Task: estimate the PBEsol result for Ag2KPSe4 (I-42m) (cell parameters taken from KAg2PS4).
Answer: lowest optical phonon frequency at Γ (imaginary shown as negative) -59.71 1/cm

Task: estimate the HSE06 result for GeNiPd (P4/nmm) ((110)-plane biaxial strain: +1.5%).
Answer: electronic density of states near the Fermi level (within about 0.2 eV) 0.137 states/eV per atom, strain-induced change in total energy 6.080 meV/atom and average in-plane stress (tensile positive) 4.721 GPa

Task: estimate the EAM (force field) result for Pd (+1.6% uniaxial deformation along [111]).
Answer: strain-induced change in total energy 2.032 meV/atom and stress along the uniaxial loading direction (positive for tension) 2.773 GPa

Task: estimate the QSGW result for ordered LiSr0.5Ca0.5Sb (P-3m1).
Answer: calculated smallest direct gap 2.211 eV

Task: estimate the LDA result for ordered PdSi0.75Ge0.25 (Pm).
Answer: electronic density of states near the Fermi level (within about 0.2 eV) 0.248 states/eV per atom

Task: estimate the HSE06 result for MgTi5 (P-6m2).
Answer: electronic density of states near the Fermi level (within about 0.2 eV) 0.514 states/eV per atom

Task: estimate the PBEsol result for CHfNb (Fmmm).
Answer: electronic density of states near the Fermi level (within about 0.2 eV) 0.483 states/eV per atom, Voigt–Reuss–Hill shear modulus 126.6 GPa, modulus of elasticity (Hill average) 319.6 GPa, Drude plasma energy ħω_p averaged over directions 4.738 eV, orientationally averaged ρλ figure of merit 11.54 10⁻¹⁶ Ω m² and Poisson's ratio ν_H in the Hill approximation 0.263

Q: What does optB88-vdW give for SrSbAs (P3m1)?
A: The electronic density of states near the Fermi level (within about 0.2 eV) is 0.211 states/eV per atom.

Q: What does SCAN+rVV10 give for ordered Cs1.25Rb0.75Te (Pm)?
A: The alloy formation enthalpy from the Pnma parent compounds Cs2Te and Rb2Te is 0.245 meV/atom.

Q: What does PET-OMAD-S (machine-learned potential) give for Zn4Pt2InAl (P-6m2)?
A: The lowest optical phonon frequency at Γ (imaginary shown as negative) is 29.87 1/cm.

Q: What does LDA+SOC give for CdGaIrRh (F-43m) (remark: without LO-TO splitting)?
A: The maximum zone-center phonon frequency (no LO-TO splitting) is 218 1/cm.

Q: What does MS-PBEl give for In2NOSc4Zr2 (I4/mmm)?
A: The electronic density of states near the Fermi level (within about 0.4 eV) is 0.668 states/eV per atom.

Q: What does r2SCAN+D3(BJ) give for Cl2OS (P21/m) (external pressure of 2 GPa)?
A: The mean atomic volume is 20.9 Å3/atom.

Q: What does r2SCAN+D3(BJ)-ATM give for kesterite Ag2S4SiZn (+0.8% uniaxial deformation along [110])?
A: The strain-induced change in total energy is 0.250 meV/atom and the stress along the uniaxial loading direction (positive for tension) is 0.488 GPa.

Q: What does HSEsol give for Ba2Mg3Si (R-3m)?
A: The mean atomic volume is 28.6 Å3/atom.

Task: estimate the rev-vdW-DF2 result for Al3IrTa2 (P63/mmc).
Answer: electronic density of states near the Fermi level (within about 0.4 eV) 0.521 states/eV per atom